Calculated properties

## monoclinic Ag2InSe3 in #9
r2SCAN+rVV10 results
volume: 26.8 A^3/atom

## trigonal NaZnCrCl6 in #163
HSE06 results
computed smallest direct band-gap energy Eg,dir: 4.11 eV

## monoclinic VWSi4 in #12
r2SCAN results
CIELAB lightness L*: 73
colour parameter a*: -4
b* value: -3
CIE 1976 a,b chroma: 5

## rhombohedral Sr2HgOsO6 in #146
r2SCAN results
mean atoms-in-molecules (AIM) basin volume for Sr: 17.6 Å³
mean atoms-in-molecules (AIM) basin volume for Hg: 24.8 Å³
mean atoms-in-molecules (AIM) basin volume for Os: 10.3 Å³
mean atoms-in-molecules (AIM) basin volume for O: 15.7 Å³

## orthorhombic lanthanum yttrium sulfide (LaYS3) in #62
r2SCAN results
b-axis electron effective mass: 0.45 m_e
c-axis electron effective mass: 0.50 m_e
electron m* (∥ a): 0.51 m_e

## tetragonal Ru2TaSi in #139
r2SCAN results
product of resistivity and electron mean free path along the least favourable axis: 48.6 ×10⁻¹⁶ Ω m²

## UAs in Pm-3m
r2SCAN results
electronic density of states at the Fermi level N(EF): 0.22 per eV per atom

## rhombohedral KNbI3Cl3 in #160
r2SCAN+rVV10 shifted to the HSE06 gap results
zero-frequency electronic refractive index: 2.34
optical permittivity ε_opt: 5.46
refractive index at a wavelength of 589 nm: 1.93
long-wavelength birefringence: 0.187
birefringence Δn at 589 nm: 1.254
direct absorption onset at α = 1 μm⁻¹: 1.45 eV

## monoclinic BiBrCl2 in #8
r2SCAN+rVV10 shifted to the HSE06 gap results
direct absorption onset at α = 1 μm⁻¹: 3.92 eV
computed E_onset − Eg: 0.11 eV
direct absorption onset at α = 10 μm⁻¹: 4.34 eV
optical absorption coefficient for vertical transitions at a wavelength of 589 nm: 0.00 per μm
η_max of an ideal 0.5 μm thick solar cell (direct transitions only): 0.1 %

## Sc3RuGa2 in P4/mmm
r2SCAN results
magnitude of CQ(Ga): 6.81 MHz
highest zero-field quadrupole resonance frequency of the Ga nuclei: 3.40 MHz

## monoclinic CsNaMnBr4 in #11
r2SCAN+U+rVV10 results
VB1–VB2 splitting in the spin channel of the VBM: 0.24 eV

## orthorhombic BaRh5P3 in #63
r2SCAN results
electronic density of states at the Fermi level N(EF): 0.35 per eV per atom

## orthorhombic TlCdMoF7 in #63
r2SCAN+U results
mean combined spin moment of each Mo atom and the polarization it induces: 2 Bohr magnetons

## tetragonal LaYAs in #139
r2SCAN+rVV10 results
ε2 at 0.5 eV excluding the intraband (Drude) term: 54
ε2 at 0.75 eV excluding the intraband (Drude) term: 26
ε2 at 1 eV excluding the intraband (Drude) term: 27
ε2 at 1.25 eV excluding the intraband (Drude) term: 20
ε2 at 1.5 eV excluding the intraband (Drude) term: 13
ε2 at 2 eV excluding the intraband (Drude) term: 10

## monoclinic Na2Ca2NpO6 in #12
HSE06 results
computed smallest direct band-gap energy Eg,dir: 4.29 eV

## orthorhombic ZnAlCrO4 in #74
HSE06 results
computed band-gap energy: 5.05 eV

## Sr2RhHfO6 in Fm-3m
r2SCAN results
CIELAB lightness L*: 45
colour parameter a*: -2
b* value: 0.00
CIE 1976 a,b chroma: 2

## monoclinic RbAg2HfF8 in #12
r2SCAN results
m*_DOS (electrons): 8.8 m_e
effective DOS Nc (T = 300 K): 6.6e+20 per cm³
splitting between the lowest CB and the next like-spin CB: 3.26 eV
energy distance to the bottom of the conduction band of opposite spin: 3.21 eV
hole eff. mass: 8.5 m_e
density of states effective mass of holes: 5.3 m_e

## monoclinic RbCuPaTe4 in #11
r2SCAN+rVV10 results
per-atom electron population of the occupied Rb(4p) states: 6.0
centroid of the occupied Rb 4p PDOS (EF = 0): -11.77 eV
per-atom electron population of the occupied Cu(3d) states: 9.7
centroid of the occupied Cu 3d PDOS (EF = 0): -2.96 eV
per-atom electron population of the occupied Pa(6d) states: 2.9
per-atom electron population of the occupied Pa(5f) states: 1.8

## orthorhombic FeNi5 in #38
r2SCAN results
principal component of the electric field gradient at the iron site: -2.36 ×10²¹ V/m²
quadrupole asymmetry parameter for iron: 0.20

## CoCuSb in P4/nmm
r2SCAN results
ε2 at 3 eV excluding the intraband (Drude) term: 14
ε2 at 5 eV excluding the intraband (Drude) term: 11

## Ni2IrCu in Cmmm
r2SCAN results
electronic density of states at the Fermi level N(EF): 0.97 per eV per atom

## bilayer iridate Sr3Ir2O7 in #139
r2SCAN results
R at λ = 450 nm: 17 %
R at λ = 550 nm: 15 %
R at λ = 633 nm: 11 %
R at λ = 650 nm: 10 %

## monoclinic NaWF6 in #12
r2SCAN+U shifted to the HSE06 gap results
refractive index n for 589 nm light polarised at 27° to the c axis: 1.48
refractive index at 589 nm for light polarized at 60° to a: 1.50
refractive index along the b axis at 589 nm: 1.50